Crystal  System  Method  Remark  Quadrupole coupling C_Q of ⁷¹Ga [MHz]
amorphous Ga-Zn oxide (Ga:Zn = 5:1)  Ga atom (bonded to 4 O; 3.39 Å from the defect) at an O vacancy holding one H (charge +1; as H on metal; the missing O was bonded to 3 Ga; nearest metals Ga at 1.7 Å, Ga at 2.3 Å, Ga at 2.5 Å, Ga at 2.9 Å and Ga at 3.3 Å)  LAK on r2SCAN geometries  such values missed their lab check; a learned potential made the glass; the sign means little, as η is near 1  -11.4